{"formula": "tetragonal TaLaO4", "sg": "P-4m2", "xc": "HSE", "computed lowest direct bandgap [eV]": 4.092}
{"formula": "rhombohedral Sn2ZnMgO6", "sg": "R3", "case": "+2.4% biaxial strain in (0001), no Poisson relaxation", "xc": "HSE06@PBE", "computed lowest direct bandgap [eV]": 3.530}